First-principles data

| Formula | Space group | Functional | Calculated energy band gap [eV] |
|---|---|---|---|
| C14H28CoN2O16P4 | P-1, #2 | HSE06 | 4.99 |
| NaCaCeCl6 | P-31c, #163 | HSE06 | 4.85 |